{"formula": "the reaction N2H4* → NH2NH* + H* on Mo(321) precovered with 3.0 (CH3)3CN per nm²", "case": "1.67 nm² cell", "xc": "r2SCAN+rVV10//rev-vdW-DF2", "remark": "the same calculation in rev-vdW-DF2 missed its lab check on clean surfaces' barriers; the layer has a lower arrangement that the search missed; the search may have missed a lower arrangement of the layer; any barrier to entering the layer is left out", "apparent activation energy relative to the gas-phase reactant [eV]": -1.18}
{"formula": "reaction Rh(C2H4)2(acac)* → Rh(CH3C(O)CHC(CH2)O)(C2H4)2* + H* on Rh(211) precovered with 1.7 acac per nm²", "case": "1.78 nm² cell, acac: acetylacetonate", "xc": "RPBE//rev-vdW-DF2", "remark": "any barrier to entering the layer is left out", "apparent activation energy relative to the gas-phase reactant [eV]": 2.71}
{"formula": "the reaction (CH3)3CNH2* → CH3C(CH2)(CH3)NH2* + H* on Ru(0001) precovered with 4.9 C2H5 per nm²", "case": "1.02 nm² cell", "xc": "RPBE//rev-vdW-DF2", "remark": "the layer has a lower arrangement that the search missed; the layer rearranges into a higher form than its reference, and a lower one may exist; the search may have missed a lower arrangement of the layer; any barrier to entering the layer is left out", "apparent activation energy relative to the gas-phase reactant [eV]": 2.27}
{"formula": "NH3* → NH2* + H* on Ru/Si-terminated CsCl-type RuSi(110) with 6.2 N/nm² preadsorbed", "case": "slab area 0.97 × 10⁻¹⁴ cm² per cell", "xc": "RPBE//rev-vdW-DF2", "remark": "the surface itself rearranges; any barrier to entering the layer is left out", "apparent activation energy relative to the gas-phase reactant [eV]": 0.64}